According to r²SCAN with spin-orbit coupling, SnI2 in Pnma has a spin splitting at the valence edge in r2SCAN of 0.000 meV, a Rashba coefficient of the valence edge in r2SCAN of 0.00 eV Å, a spin splitting at the conduction edge in r2SCAN of 0.000 meV, a Rashba coefficient of the conduction edge in r2SCAN of 0.00 eV Å and a valley splitting of the valence edge in r2SCAN of 0.000 meV. According to r²SCAN with spin-orbit coupling, BaAu2O2 in I41/amd has a spin splitting at the valence edge in r2SCAN of 0.000 meV, a Rashba coefficient of the valence edge in r2SCAN of 0.00 eV Å, a spin splitting at the conduction edge in r2SCAN of 0.000 meV, a Rashba coefficient of the conduction edge in r2SCAN of 0.00 eV Å and a valley splitting of the valence edge in r2SCAN of 0.000 meV. At the r²SCAN with spin-orbit coupling level, RbICl in I4/mmm shows a spin splitting at the valence edge in r2SCAN of 0.000 meV, a Rashba coefficient of the valence edge in r2SCAN of 0.00 eV Å, a spin splitting at the conduction edge in r2SCAN of 0.000 meV, a Rashba coefficient of the conduction edge in r2SCAN of 0.00 eV Å and a valley splitting of the valence edge in r2SCAN of 0.000 meV. At the r²SCAN with spin-orbit coupling level, Pb$_2$HgBr$_6$ in P$\bar{1}$ shows a spin splitting at the valence edge in r2SCAN of 0.000 meV, a Rashba coefficient of the valence edge in r2SCAN of 0.00 eV Å, a spin splitting at the conduction edge in r2SCAN of 0.000 meV, a Rashba coefficient of the conduction edge in r2SCAN of 0.00 eV Å and a valley splitting of the valence edge in r2SCAN of 0.000 meV. According to r²SCAN with spin-orbit coupling, Hg2Sb2HBr in R3m has a spin splitting at the valence edge in r2SCAN of 117 meV, a spin splitting at the conduction edge in r2SCAN of 86 meV and a valley splitting of the valence edge in r2SCAN of 117 meV. According to r²SCAN with spin-orbit coupling, AgHg2Te2I in Imm2 has a spin splitting at the valence edge in r2SCAN of 10 meV, a Rashba coefficient of the valence edge in r2SCAN of 0.91 eV Å, a share of the valence edge's spins on one axis in r2SCAN of 93 %, an overall share of the valence edge's spins on one axis in r2SCAN of 90 % and a spin splitting at the conduction edge in r2SCAN of 17 meV. According to r²SCAN with spin-orbit coupling, Ag$_4$SbSe$_4$Br in I$\bar{4}$ has a spin splitting at the valence edge in r2SCAN of 5 meV, a Rashba coefficient of the valence edge in r2SCAN of 0.14 eV Å, a share of the valence edge's spins on one axis in r2SCAN of 90 %, an overall share of the valence edge's spins on one axis in r2SCAN of 81 % and a spin splitting at the conduction edge in r2SCAN of 0.000 meV. According to r²SCAN with spin-orbit coupling, CuNbBr$_3$Cl$_3$ in R3 has a spin splitting at the valence edge in r2SCAN of 2 meV, a Rashba coefficient of the valence edge in r2SCAN of 0.03 eV Å, a spin splitting at the conduction edge in r2SCAN of 9 meV, a Rashba coefficient of the conduction edge in r2SCAN of 0.05 eV Å and a share of the conduction edge's spins on one axis in r2SCAN of 81 %. According to r²SCAN with spin-orbit coupling, Hg$_3$HfCl$_6$ in P$\bar{1}$ has a spin splitting at the valence edge in r2SCAN of 0.000 meV, a Rashba coefficient of the valence edge in r2SCAN of 0.00 eV Å, a spin splitting at the conduction edge in r2SCAN of 0.000 meV, a Rashba coefficient of the conduction edge in r2SCAN of 0.00 eV Å and a valley splitting of the valence edge in r2SCAN of 0.000 meV. According to r²SCAN with spin-orbit coupling, Sr$_2$TaN$_3$ in Cmc2$_1$ has a spin splitting at the valence edge in r2SCAN of 31 meV, a spin splitting at the conduction edge in r2SCAN of 0.000 meV, a Rashba coefficient of the conduction edge in r2SCAN of 0.03 eV Å and a valley splitting of the valence edge in r2SCAN of 31 meV. At the r²SCAN with spin-orbit coupling level, RbAl$_3$Te$_5$ in Cm shows a spin splitting at the valence edge in r2SCAN of 6 meV, a Rashba coefficient of the valence edge in r2SCAN of 0.05 eV Å, a share of the valence edge's spins on one axis in r2SCAN of 66 %, an overall share of the valence edge's spins on one axis in r2SCAN of 65 % and a spin splitting at the conduction edge in r2SCAN of 2 meV. At the r²SCAN with spin-orbit coupling level, Mg$_2$PoI$_2$ in R$\bar{3}$m shows a spin splitting at the valence edge in r2SCAN of 0.000 meV, a Rashba coefficient of the valence edge in r2SCAN of 0.00 eV Å, a spin splitting at the conduction edge in r2SCAN of 0.000 meV, a Rashba coefficient of the conduction edge in r2SCAN of 0.00 eV Å and a valley splitting of the valence edge in r2SCAN of 0.000 meV.